gas-phase electron-impact dissociative ionization e + FeBr$_{2}$(CO)$_{4}$ → FeBr(CO)$_{4}$⁺ + Br + 2e; ωB97M-V//ωB97X-D3(BJ) (remark: not checked against measurements; a ground state's spin is unsure); thermodynamic threshold energy at 0 K: 10.13 eV
non-crystalline In–Ga–Zn oxide with [In]:[Ga]:[Zn] = 4:1:1, O atom (bonded to 2 In, 1 Ga and 1 Zn at 1.90 to 2.32 Å), defect-free, quenched sample 3; LAK on r2SCAN geometries (remark: such values missed their lab check; a learned potential made the glass); ¹⁷O quadrupolar coupling constant C_Q: -2.76 MHz
atomic O adsorbed on bare NiSi(010), in the setting Pnma, whose b is the shortest axis, coverage 0.89 per nm²; r2SCAN+rVV10 (remark: the thin slab distorts; the surface is metastable, as it has a lower form; a bond of the surface opens); minimum O-Si distance between adsorbate O and surface Si: 1.70 Å
4H-SiC, gallium hopping between interstitial positions, path: the lowest for long-range travel within one plane, charge +3; HSE06 hybrid DFT (remark: a rival form or path lies close; not checked against measurements); ΔP$_{min}$, lowest principal value of the transition-state elastic dipole tensor less the orientational average of the ground-state one (P > 0 for expansion): -6.2 eV; middle eigenvalue of ΔP = P$_{saddle}$ − ⟨P$_{ground}$ state⟩, with ⟨ ⟩ the average over orientations (positive for lattice expansion): -0.2 eV; max. principal value of the migration dipole tensor, transition state minus orientational average of the ground state (> 0 for expansion): 13.0 eV
one Kr atom on free-standing pristine hexagonal bilayer SiO2, in its well within the opening; r2SCAN+rVV10; total spin magnetic moment: 0.00 μB
H$_{3}$PO$_{4}$-induced splitting of the Si–N bond in a water-solvated silicon nitride cluster (Si(NH$_{2}$)$_{2}$F-NHSiH$_{3}$), 2 further explicit waters, etchant at 1 mol/L, associative path; ωB97M-V/C-PCM//B3LYP-D4 (remark: this method missed its lab check; in ωB97M-V/SMD it lies below a neighboring minimum, so is no barrier from that side); ΔG‡ of TS4 (H transfer) measured from the separated reactants at 25 °C: -64.2 kJ mol⁻¹; relative Gibbs energy of TS5 (H transfer, 25 °C, separated reactants = 0): -53.3 kJ mol⁻¹
gaseous InH; ωB97M-V//PBE0-D3(BJ); ground-state spin multiplicity: 1
amorphous InGaZnO4 (cooled at 3 K/ps), H atom (neighbours Ga at 1.58 Å (which has 3 O), Zn at 2.04 Å (3 O); nearest O at 2.35 and 2.63 Å) at interstitial H (charge -1; as H on metal; nearest metals Ga at 1.6 Å, Zn at 2.0 Å, Ga at 2.7 Å, Ga at 2.8 Å and Zn at 3.0 Å); HSE06 on r2SCAN geometries (remark: such values missed their lab check, which had only other elements; a learned potential made the glass; usually not the lowest form at this charge); NQCC C_Q for ²H: 0.081 MHz; electric field gradient asymmetry parameter: 0.08
clean C54-TiSi$_{2}$(001) surface, full inhibitor layer of (dimethylamino)trimethylsilane (bound by SiMe3(NMe2) → SiC3H9* + C2H6N*), 1.57 nm² cell, 1.3 molecules per nm²; r2SCAN+rVV10 (remark: the slab has a lower form); diameter of the largest gap after removing the most weakly bound molecule: 7.2 Å; van der Waals surface coverage: 0.69; widest opening diameter: 2.9 Å; average adsorbate height above the surface (to the top atom of each molecule): 4.4 Å
hydroxylated bixbyite Y$_{2}$O$_{3}$(111) surface with a bridging OH density of 3.1 nm⁻², reaction OH* + MeSO3H → O3SMe* + H2O (surface group's replacement), 1.94 nm² cell; RPBE//r2SCAN+rVV10 (remark: not checked against measurements; a barrierless path may exist; a higher saddle may lie on the way; a lower path may exist; the product isn't quite the equation's; the saddle covers only a later part of the step; the saddle may be that of another motion); energy barrier measured from the start of the path: -0.01 eV; apparent barrier referenced to separated reactants: -0.82 eV; E$_{a}$,rev (from adsorbed products): 0.60 eV; energetic span δE, max(E$_{j}$ − E$_{i}$) with state j after state i, desorption included: 0.55 eV
the aqueous cleavage of the Si-N bond of Si(NH2)3-N(CH3)2 (a cluster model of SiCN) by water, 3 further explicit waters, in pure water, associative path; B3LYP-D4/C-PCM (remark: this method missed its lab check; ωB97M-V's Si-N barriers are far below those from measured etch rates); Gibbs free energy increase at 25 °C between the two points that define the ωB97M-V barrier: 54.2 kJ mol⁻¹
amorphous Si3N4 with 4.3 NH2 and 4.3 NH per nm², carrying the product of N-H* + MoOF4 → N-MoOF3* + HF, H2 adsorbed, 1.16 nm² cell, gas at 10 Pa; transition-state theory on r2SCAN+rVV10 (remark: not checked against measurements; one patch of a glass that a learned potential made; the slab has a lower form); log10(θ) at adsorption-desorption equilibrium for the intact molecule, 250 °C, reactions ignored: -7.9
CoSi (space group P2$_{1}$3, #198), $\mathrm{Si_{i}}$ center; r2SCAN meta-GGA (remark: not checked against measurements; its lowest form is Si on Co's site plus Co interstitial); activation volume for migration: 0.0 Å³; Vineyard attempt frequency: 53 THz; imaginary mode frequency at the transition state (absolute value): 2.5 THz
MgZn7Se8 (space group F-43m), Ti on Mg's site, an ordered alloy; HSE06 hybrid DFT (remark: this method missed its lab check on levels); E$_{ZPL}$ (hole capture, initial charge 0): 1.52 eV; Franck–Condon relaxation energy on hole trapping by the 0 charge state: 0.27 eV; mean energy of the phonons coupled to hole capture by a centre of charge 0: 25 meV; lower-bound Huang-Rhys factor for capture of a hole by the defect with charge 0: 10.7; classical barrier for nonradiative hole capture in charge state 0: 1.44 eV; vertical emission energy for radiative hole capture by the 0 state: 1.25 eV
gas-phase DEA reaction CBrI$_{2}$ + e⁻ → CBrI⁻ + I; ωB97M-V//ωB97X-D3(BJ) (remark: not checked against measurements); thermodynamic threshold energy at 0 K: -0.30 eV
three-step thermal ALD of WSi$_{2}$ with W(C$_{6}$H$_{6}$)$_{2}$, SiHCl$_{3}$ and H$_{2}$ pulses, in that order, on Si-terminated tetragonal WSi$_{2}$(112), doses: 10 Pa for 2 s then 100 Pa for 10 s then 100 Pa for 10 s, with 5 s purges; a mean-field microkinetic model on optB88-vdW//rev-vdW-DF2 (worse than guessing on published processes) (remark: this model missed its lab check; the model has no sink for the precursor's carbon, so any that stays limits growth; some by-products' volatility is assumed; no growth of WSi2, with solid WC favoured; that may be false, as this functional puts deposition too far uphill; not yet steady); net GPC (Si, 400 °C): -0.028 atoms/nm²; net GPC (W, 400 °C): 0.024 atoms/nm²